the reaction Sc(CH3CH(CH2)CH3)Cp2* → ScCp2* + CH3CH(CH2)CH3* on Al/Sc-terminated Al3Sc(111) by rev-vdW-DF2 (remark: this method puts whole depositions too far uphill; a pose with a barely broken bond is lower) => ΔE_rxn (species adsorbed separately) -0.66 eV
interstitial O in amorphous In-Ga-Zn-O with an In:Ga:Zn atomic ratio of 1:1:4, at a site where it rests at charge 0 as a peroxide ion, with O bonded to Zn at 2.03 Å, Zn at 2.10 Å, Zn at 2.11 Å, and O bonded to Zn at 1.96 Å, In at 2.26 Å by r²SCAN (remark: a learned potential made the glass; not checked against measurements, and a related check on crystals missed; a single hole may be bound too weakly; one site in one model) => defect correlation energy U_eff -0.26 eV
reaction Ni(CH3NC(CH3)NCH2)(Me-amd)* → Ni(Me-amd)* + CH3NC(CH3)NCH2* on Ni-terminated δ-Ni2Si(100) (axes b < a < c), Me-amd: N,N'-dimethylacetamidinate by RPBE//rev-vdW-DF2 => activation barrier relative to the adsorbed reactant 0.03 eV
InGaZnO₄ (amorphous, low density, 4.75 g/cm³), O atom (bonded to 1 In, 1 Ga and 1 Zn at 1.84 to 2.12 Å), defect-free, quenched sample 5 by HSE06 on r²SCAN geometries (remark: such values missed their lab check; a learned potential made the glass) => nuclear quadrupole coupling constant C_Q of ¹⁷O 3.62 MHz